We ran PBEsol on CoAg (R-3m) and found that its atomic volume is 13.7 Å³/atom.